Simulation summary

According to CCSD(T)//ωB97X-D3(BJ), the gas-phase reaction e + SnF(OH)3 → Sn(OH)3 + F⁺ + 2e (remark: not checked against measurements) has a thermochemical threshold energy at 0 K of 22.26 eV.

According to r2SCAN, a Zn atom (bonded to 4 O; 3.28 Å from the defect) at interstitial H (charge +1; as a hydroxyl; nearest metals Ga at 2.3 Å, Ga at 2.6 Å, In at 2.8 Å, In at 3.1 Å and In at 3.1 Å) in a-InGaZnO4 (cooling rate 3 K/ps) (remark: such values missed their lab check; a learned potential made the glass) has a quadrupole coupling C_Q of ⁶⁷Zn of 29.5 MHz and a field-gradient asymmetry η of 0.50.

At the PBE0-D3(BJ) level, the gas-phase reaction In(NiPr2)3 → InH(NiPr2)2 + iPrN=CMe2 (remark: not checked against measurements) shows a reaction enthalpy at 298 K of 68.5 kJ/mol and a reaction entropy at 298 K and 1 bar of 220 J/(mol K).

At the CCSD(T)//ωB97X-D3(BJ) level, the gas-phase dissociative ionization e⁻ + AsOI → AsO + I⁺ + 2 e⁻ (remark: not checked against measurements) shows a thermochemical threshold energy at 0 K of 12.36 eV.

At the HSE06 level, one added water molecule (whole or as two hydroxyls) in amorphous In-Ga-Zn oxide (In:Ga:Zn = 2:3:1) (at a site beside a void where it rests at charge 0 as two hydroxyls, with O bonded to Ga at 2.08 Å, In at 2.20 Å, In at 2.36 Å, and O bonded to In at 2.11 Å, In at 2.22 Å, Fermi level at the conduction band minimum, against water vapour) (remark: a learned potential made the glass; not checked against measurements, and a related check on crystals missed; without dispersion; one site in one model) shows a formation energy (charge 0) of -0.61 eV.

According to r2SCAN+rVV10, a free-standing (001) film of 6 cation layers cut from polar orthorhombic (Pca21) HfO2 (polar axis c, with 1 × (O²⁻ added on the positive face and O²⁻ taken off on the negative face) per 26 Å² cell, faces named by its polarization as cut) (remark: not checked against measurements; the film left that phase as it relaxed, and what it became depends on the search; rough, as the bare film leaves this phase) has an energy change from the bare film (per pair of charges put on the faces, negative if favorable) of 0.000 eV.

According to rev-vdW-DF2 on r2SCAN+rVV10 geometries, the reaction Si-C + HCl → Si-Cl + H-C of one molecule with one Si-C bond in amorphous SiCN:H dielectric whose H atomic fraction is 39% (represented by Si36N22C28H54) (minimum over the sampled bonds of this type) (remark: the same calculation in r2SCAN+rVV10 missed its lab check on reaction energies; the glass is a bond-switching model) has a reaction energy (from the free gas and the empty glass, negative if favourable) of -1.99 eV.

According to ωB97M-V//ωB97X-D3(BJ), gaseous Ir(PH3) (name: (phosphine)iridium) (remark: a ground state's spin is unsure) has a Ir 6s share of the extra electron's orbital in the relaxed anion of 38 %, a Ir 5d share of the extra electron's orbital in the relaxed anion of 15 %, a P 3s share of the extra electron's orbital in the relaxed anion of 10 %, a P 3p share of the extra electron's orbital in the relaxed anion of 10 %, a share of the extra electron's orbital in the relaxed anion that lies outside the free atoms' occupied shells of 26 % and a root-mean-square radius of the extra electron's orbital in the relaxed anion of 2.6 Å.